According to DFT-PBEsol, Sc3NiPtCu3 (space group P-62c, #190) has a near-Fermi-level density of states (DOS, window half-width ≈ 0.4 eV) of 0.719 states/eV per atom and an energy relative to the composition-weighted average of Sc3Ni2Cu3 and Sc3Pt2Cu3 in their P-62m forms of 10.37 meV per atom.
At the r2SCAN+SOC level, L12 TiPd3 (space group Pm-3m, #221) shows a near-Fermi-level density of states (DOS, window half-width ≈ 0.4 eV) of 0.808 states/eV per atom.
At the DFT-PBEsol level, V2Se3 (space group P21/m, #11) (remark: without LO-TO splitting) shows a highest-frequency Γ mode without LO–TO splitting of 361 cm^-1.
At the DFT-PBEsol level, the neutral Ti vacancy in TiMo5Al2 (space group P-4m2, #115) (periodic cell with 32 atoms) shows a near-Fermi-level density of states (DOS, window half-width ≈ 0.4 eV) of 0.692 states/eV per atom.
According to r2SCAN+D3(BJ), an atomically thin sheet of GeSeTe (space group Pmm2, #25) (3-layer slab) has a theoretical band gap of 0.00 eV.
At the DFT-r2SCAN level, the neutral B interstitial in LaPd3S4 (space group Pm-3n, #223) (periodic cell with 32 atoms) shows a maximum host-atom displacement of 0.897 Å.
According to DFT-r2SCAN, a P-for-Se substitution (site 1 of 3) in La8Ge3Se5 (space group R-3m, #166) (1-in-10 replacement) has a unit-cell edge length a of 8.769 Å, a unit cell dimension c of 21.41 Å, an average distance from the dopant site to its 6 nearest neighbors of 3.022 Å and an atomic volume change ΔΩ/Ω0 of -0.013 %.
According to DFT-r2SCAN, CsHSe (space group R3m, #160) has an elastic tensor component C13 of 7.63 GPa, an elastic tensor component C33 of 8.49 GPa, an elastic tensor component C44 of 7.34 GPa, a Poisson's ratio (Voigt–Reuss–Hill average) of 0.325, a longitudinal wave speed cL in a polycrystal of 2.075 km/s and a polycrystalline shear wave velocity of 1.056 km/s.
At the DFT-r2SCAN level, a (11-20) slab of GaBN2 (space group P3m1, #156) (7.2 Å thick layer) shows an EA of 3.01 eV.
At the DFT-HSE06 level, the (100) surface of Pd6CuZn2 (space group Fmmm) (8.0 Å film) (remark: doubtful) shows a near-Fermi-level density of states (DOS, window half-width ≈ 0.2 eV) of 0.292 states/eV per atom.
According to DFT-r2SCAN, a (11-20) slab of PdAu3In3Sn3 (space group P3m1, #156) (6.7 Å thick layer) has a surface energy of 0.74 J/m².
According to r2SCAN+rVV10, a Ga-for-As substitution (8-fold site) in V3As2 (space group P4/m, #83) (1-in-16 replacement) (remark: doubtful: it includes the strain energy of another functional's geometry) has a substitution energy of 1.22 eV.
At the DFT-PBEsol level, an In-for-Pd substitution in L12 PdCu3 (space group Pm-3m, #221) (1-in-8 replacement) shows a substitution energy of 0.16 eV.
At the optB88-vdW level, a (110) slab of Ti3Se4 (space group C2/m, #12) (6.7 Å thick layer) shows a near-Fermi-level density of states (DOS, window half-width ≈ 0.2 eV) of 0.874 states/eV per atom.
According to DFT-r2SCAN, La4Ni3PdZn2 (space group Cm, #8) has a formation energy per atom of -0.42 eV/atom.
At the AM05 level, a thin film exposing the (10-10) face of Ni6Zn2Ge (~12 Å thick, indexed on the ordered crystal's axes, outermost Ni replaced by Pt) shows a near-Fermi-level density of states (DOS, window half-width ≈ 0.2 eV) of 0.792 states/eV per atom.